Calculated properties

At the r²SCAN level, a normal In–O bond near the Al2O3/In0.5Ga0.5As interface on the cation-terminated (001) face (0.5 Å into the amorphous Al2O3 from interface 1, the upper cation-terminated (001) face of In0.5Ga0.5As against Al2O3, total charge 0, reaction: In-O + H2O → In-OH + H-O) (remark: one path at one site in one model; the products have a lower arrangement; not checked against measurements) shows an energy of the final state relative to the neutral site alone and H2O in the gas of 0.16 eV.